With r²SCAN+rVV10, we obtain for 2H-molybdenum sulfoselenide (space group P6₃mc, No. 186) a vibrational free energy at 50 K of 46 meV atom⁻¹, a vibrational free energy at 100 K of 44 meV atom⁻¹, a vibrational free energy at 200 K of 32 meV atom⁻¹, a vibrational free energy at 298 K of 11 meV atom⁻¹, a vibrational free energy at 600 K of -94 meV atom⁻¹ and a vibrational free energy at 1000 K of -292 meV atom⁻¹.
Calculations on K3Eu(PO4)2 (space group P21/m) with r2SCAN meta-GGA yield a vibrational free energy at 50 K of 74 meV atom⁻¹, a vibrational free energy at 100 K of 72 meV atom⁻¹, a vibrational free energy at 200 K of 60 meV atom⁻¹, a vibrational free energy at 298 K of 40 meV atom⁻¹, a vibrational free energy at 600 K of -53 meV atom⁻¹ and a vibrational free energy at 1000 K of -231 meV atom⁻¹.
With r2SCAN meta-GGA, we obtain for dicopper hydroxide phosphate (space group P2₁/c, No. 14) a vibrational free energy at 50 K of 107 meV atom⁻¹, a vibrational free energy at 100 K of 106 meV atom⁻¹, a vibrational free energy at 200 K of 97 meV atom⁻¹, a vibrational free energy at 298 K of 83 meV atom⁻¹, a vibrational free energy at 600 K of 8 meV atom⁻¹ and a vibrational free energy at 1000 K of -143 meV atom⁻¹.
Calculations on AgSnTeO₆ (space group C2/c, No. 15) with r2SCAN meta-GGA yield a vibrational free energy at 50 K of 68 meV atom⁻¹, a vibrational free energy at 100 K of 67 meV atom⁻¹, a vibrational free energy at 200 K of 57 meV atom⁻¹, a vibrational free energy at 298 K of 40 meV atom⁻¹, a vibrational free energy at 600 K of -46 meV atom⁻¹ and a vibrational free energy at 1000 K of -216 meV atom⁻¹.